Zn2STe (I-42d, No. 122) was studied in DFT (r2SCAN), where its formation energy equals -0.74 eV per atom.

W2Rh3Zn (P4/mmm) was studied in DFT-LDA, where its formation energy equals -0.33 eV per atom.

Within DFT (PBEsol), ScGaAlN3 (I4mm, No. 107) is found to have a formation energy of -1.14 eV per atom.

AgHg2InSe4 (I-42m, No. 121) was studied in SOGGA, where its formation energy equals -0.26 eV per atom.

ScTaAl4 (F-43m, No. 216) was studied in PET-MAD-S 1.6 (machine-learned potential), where its formation energy equals -0.39 eV per atom.

Within r²SCAN+D3(BJ), Zr4S5Te3 (P3m1, No. 156) is found to have a formation energy of -1.55 eV per atom.

HfGeAs (P4/nmm, No. 129) was studied in DFT-LDA (remark: doubtful: it includes the strain energy of another functional's geometry), where its formation energy equals -0.74 eV per atom.

Pt2CuSi (P4/mmm, No. 123) was studied in vdW-DF3-opt1, where its formation energy equals -0.33 eV per atom.

Sc2As (P4/nmm, No. 129) was studied in hybrid DFT (HSE06), where its formation energy equals -1.11 eV per atom.

K2SrO2 (P-3m1, No. 164) was studied in mBEEF (remark: doubtful: it relaxed to a cell whose proportions differ from the given one's by over 8%), where its formation energy equals -1.80 eV per atom.

Within DFT (PBEsol), Ga3InNAs3 (Amm2, No. 38) is found to have a formation energy of -0.03 eV per atom.

ZnAl4Si (I4_1/amd, No. 141) was studied in SevenNet-0 (machine-learned potential), where its formation energy equals 0.05 eV per atom.

Within SCAN, GeMo3C3Sn (Amm2) (remark: doubtful: it includes the strain energy of another functional's geometry) is found to have a formation energy of 0.58 eV per atom.

Au2AlAsS4 (P1, No. 1) was studied in DFT-LDA (remark: doubtful: it includes the strain energy of another functional's geometry), where its formation energy equals -0.29 eV per atom.

Fe2Pt2Al (C2/m) was studied in MACE-MPA-0 (machine-learned potential), where its formation energy equals -0.46 eV per atom.

In2GaAlAs3P (Cm, No. 8) was studied in SevenNet-l3i5 (machine-learned potential), where its formation energy equals -0.34 eV per atom.

Within DFT-LDA, Cd3Hg2Se5 (R3m, No. 160) (remark: doubtful: it includes the strain energy of another functional's geometry) is found to have a formation energy of -0.38 eV per atom.

Within hybrid DFT (HSE06), Nb3Se2Te4 (P3m1, No. 156) (remark: doubtful: it includes the strain energy of another functional's geometry) is found to have a formation energy of -0.66 eV per atom.

Within DFT (r2SCAN), ZrPtPb (F-43m, No. 216) is found to have a formation energy of -0.89 eV per atom.

Zr2CuSb3 (P-4m2) was studied in r²SCAN-L (remark: doubtful: it includes the strain energy of another functional's geometry), where its formation energy equals -0.49 eV per atom.

CuSiAsTe (R3m, No. 160) was studied in hybrid DFT (HSE06), where its formation energy equals -0.06 eV per atom.

Cu2Ag3 (C2/m, No. 12) was studied in DFT (r2SCAN), where its formation energy equals 0.12 eV per atom.

Within DFT (PBEsol), Cu2ZnSiO4 (C2/m, No. 12) is found to have a formation energy of -1.50 eV per atom.

Within optPBE-vdW, BaAgAuTe2 (Cmme, No. 67) is found to have a formation energy of -0.73 eV per atom.

HfPd5 (Cmmm, No. 65) was studied in hybrid DFT (HSE06), where its formation energy equals -0.78 eV per atom.

Within PBEsol+D3, KBa2TlI6 (R3) (remark: doubtful: it includes the strain energy of another functional's geometry) is found to have a formation energy of -1.87 eV per atom.

LaRhAsF (P4/nmm, No. 129) was studied in PET-MAD-S 1.6 (machine-learned potential), where its formation energy equals -2.24 eV per atom.

TaRh2Cu (Pmmm, No. 47) was studied in DFT-LDA (remark: doubtful: it includes the strain energy of another functional's geometry), where its formation energy equals -0.40 eV per atom.

MgZn2Sb2 (P-3m1, No. 164) was studied in DFT (r2SCAN), where its formation energy equals -0.19 eV per atom.

HfTiMnNi (P4mm, No. 99) was studied in DFT (r2SCAN), where its formation energy equals -0.26 eV per atom.

Within DFT (r2SCAN), Hf4NbWAl6 (C2/m, No. 12) is found to have a formation energy of -0.32 eV per atom.

Within RPA@r²SCAN, Cd2Pt3Si (R-3m, No. 166) is found to have a formation energy of -0.51 eV per atom.